Computed values

Calculations on Si substituting for Sc at the Σ11 (113)[1-10] symmetric tilt grain boundary in L12 Al3Sc (one solute atom per 1.11 nm²) with DFT (PBEsol) (remark: not checked against measurements) yield a lowest segregation energy, referenced to a substitutional site in bulk Al3Sc (negative values favour segregation) of -1.17 eV.